First-principles data

a-GaZnO (Ga:Zn = 5:1), Ga atom (bonded to 5 O; to 4 O without the defect; 3.58 Å from the defect) at an O vacancy (charge +2; the missing O was bonded to 2 Ga and 1 Zn; nearest metals Ga at 2.0 Å, Ga at 2.1 Å, Zn at 2.5 Å, Ga at 3.6 Å and Zn at 3.7 Å) by r²SCAN (remark: such values missed their lab check; a learned potential made the glass) => quadrupole interaction constant C_Q of the ⁷¹Ga nucleus 8.6 MHz, electric-field-gradient (EFG) asymmetry η 0.79
amorphous Ga-Zn oxide (Ga:Zn = 2:1), Ga atom (bonded to 4 O; 2.35 Å from the defect) at an O vacancy holding two H (charge +2; as one H on metal and a hydroxyl; the missing O was bonded to 2 Ga and 1 Zn; nearest metals Ga at 1.7 Å, Zn at 2.0 Å, Ga at 2.5 Å, Zn at 2.9 Å and Ga at 3.1 Å) by HSE06 on r2SCAN geometries (remark: such values missed their lab check; a learned potential made the glass; includes a lasting rearrangement of the glass) => quadrupole interaction constant C_Q of the ⁷¹Ga nucleus 15.4 MHz
a-InGaO (In:Ga = 1:5), Ga atom (bonded to 5 O; 3.11 Å from the defect) at an O vacancy (charge 0; the missing O was bonded to 3 Ga; nearest metals Ga at 1.4 Å, Ga at 1.7 Å, Ga at 2.8 Å, Ga at 3.1 Å and Ga at 3.3 Å) by LAK on r2SCAN geometries (remark: such values missed their lab check; a learned potential made the glass; includes a lasting rearrangement of the glass) => quadrupole interaction constant C_Q of the ⁷¹Ga nucleus 8.9 MHz
a-InGaZnO (In:Ga:Zn = 2:3:1), Ga atom (bonded to 4 O at 1.82 to 1.90 Å), undefected host, quenched structure no. 3 by r²SCAN (remark: such values missed their lab check; a learned potential made the glass; the sign means little, as η is near 1) => quadrupole interaction constant C_Q of the ⁷¹Ga nucleus 12.7 MHz, electric-field-gradient (EFG) asymmetry η 0.98
amorphous Ga2O3, Ga atom (bonded to 5 O; 3.62 Å from the defect) at interstitial H (charge +1; as a hydroxyl; nearest metals Ga at 2.5 Å, Ga at 2.5 Å, Ga at 2.6 Å, Ga at 2.8 Å and Ga at 2.8 Å) by HSE06 on r2SCAN geometries (remark: such values missed their lab check; a learned potential made the glass) => quadrupole interaction constant C_Q of the ⁷¹Ga nucleus 28.3 MHz
a-InGaO (In:Ga = 1:2), Ga atom (bonded to 4 O; 2.87 Å from the defect) at interstitial H (charge -1; as a hydroxyl; nearest metals Ga at 2.4 Å, In at 2.8 Å, Ga at 2.9 Å, Ga at 3.1 Å and Ga at 3.4 Å) by r²SCAN (remark: such values missed their lab check; a learned potential made the glass; metals trap two of the electrons, and in HSE06 such forms are almost never as stable as charge +1) => quadrupole interaction constant C_Q of the ⁷¹Ga nucleus -21.3 MHz, electric-field-gradient (EFG) asymmetry η 0.51
amorphous In-Ga-Zn oxide (In:Ga:Zn = 1:4:1), Ga atom (bonded to 5 O; to 4 O without the defect; 3.71 Å from the defect) at an O vacancy holding one H (charge -1; as H on metal; the missing O was bonded to 2 Ga; nearest metals Ga at 1.9 Å, Ga at 2.3 Å, Zn at 2.6 Å, Ga at 2.9 Å and Zn at 3.0 Å) by LAK on r2SCAN geometries (remark: such values missed their lab check; a learned potential made the glass; metals trap two of the electrons, and in HSE06 such forms are almost never as stable as charge +1) => quadrupole interaction constant C_Q of the ⁷¹Ga nucleus 15.3 MHz